DFT results

TaNb4Mo (Cmmm) by PBEsol -> electronic density of states near the Fermi level (within about 0.2 eV) 1.180 states/eV per atom